DFT results

## bare Ru(0001) surface relative to amorphous HfO2 with 6.7 OH nm⁻², initial uptake of (cyclopentadienyl)tris(dimethylamido)hafnium after the inhibitor butanoic acid (100 Pa; a full layer wherever it stays), at 10 Pa precursor
transition-state theory on r2SCAN+rVV10 (no better than guessing on published processes) results
remark: this method missed its lab check on sticking probabilities; first steps on ideal surfaces, not a film's selectivity; one patch of a glass that a learned potential made; this approach missed its lab check on selectivity; uptake on HfO2 may be too low; uptake on Ru(0001) is rough
log10 of the relative uptake rate on Ru(0001) versus HfO2 at 150 °C: -30.9
log10 of the relative uptake rate on Ru(0001) versus HfO2 at 250 °C: -24.9